BaCdPF (P4/nmm), holes / HSE06 + SOC / Seebeck coefficient at 900 K (doping 1e+18 per cm³) 701 μV/K / Seebeck coefficient at 900 K (doping 1e+19 per cm³) 502 μV/K / Seebeck coefficient at 900 K (doping 1e+20 per cm³) 305 μV/K / Seebeck coefficient at 900 K (doping 1e+21 per cm³) 111 μV/K
rhombohedral Sr₂Hf₇O₁₆ (R3̄, #148) / r2SCAN / rms displacement along one axis at 298 K (Sr) 0.070 Å / rms displacement along one axis at 298 K (Hf) 0.055 Å / rms displacement along one axis at 298 K (O) 0.072 Å